Simulation summary

formula & space group & method & D(E) averaged from about 0.2 eV below to about 0.2 eV above E$_F$ [states/eV per atom] & avg. Fermi velocity v$_F$ [10⁵ m/s] \\
\hline
LiRhTe2 & P-3m1 & r²SCAN & 0.205 & 3.065 \\